Computed values

DFT-PBEsol gives the (010) surface of Ge5SSe2Te2 [No. 8] (4.0 Å film) a valence band maximum below the vacuum level of 5.04 eV.

DFT-HSE06 predicts that Mg5ZnO6 [No. 12] has a computed widest DOS gap near the Fermi level EF of 5.598 eV and a computed occupied-unoccupied gap of 5.598 eV.

DFT-PBEsol gives the (100) surface of D022 titanium trialuminide [No. 139] (7.6 Å film) a mean distance to the closest neighbouring atom of 2.704 Å, a geometric slab thickness excluding atomic radii of 5.831 Å and a min. internuclear distance of 2.687 Å.

DFT-PBE predicts that the (001) surface of palladium monosilicide (PdSi) [No. 129] (15.1 Å film) has a surface formation energy of 0.91 J/m^2.

BLYP gives the (100) surface of low cristobalite (silicon(IV) oxide) (7.6 Å film) (remark: doubtful: it includes the strain energy of another functional's geometry) a surface formation energy of 0.67 J/m^2. Experiment gives SiO2 (amorphous) a mean surface energy of 0.27 J/m² (surface enthalpy).

SCC-DFTB (tight binding) gives the (001) surface of Ag [Fm-3m] (12.2 Å film) a surface formation energy of 1.20 J/m^2. In the lab, Ag (Fm-3m) shows a mean surface energy of 1.14 J/m² (crystal-vapour).

PW91 gives strontium magnesium niobate (Sr3MgNb2O9) [No. 164] (remark: doubtful: it includes the strain energy of another functional's geometry) an E_f of -2.96 eV/atom.

r2SCAN+rVV10 gives neutral antisite Te on the Se sublattice (Te_Se) (site 1 of 3) in Sb4SSe3Te2 [No. 1] (30-atom cell) a computed widest DOS gap near the Fermi level EF of 0.319 eV and a computed occupied-unoccupied gap of 0.319 eV.